First-principles data

The reaction Si2H6(g) + Cl* → SiH3* + SiH3Cl(g) (exchange with a surface group; the two bonds swap partners) at a surface Si atom on Cl-covered Si(001)-2×1 (2.36 nm² cell) was studied in r2SCAN+rVV10, where its Si-Si bond length of the newly formed bond in the product equals 2.35 Å.